Simulation summary

With rVV10, we obtain for ordered Hf0.2Zr0.8S0.6Se1.4 (space group P3m1, no. 156) (+2% uniaxial strain along [11-20]) a softest optical mode frequency at q = 0 (negative if unstable) of 13.27 cm^-1.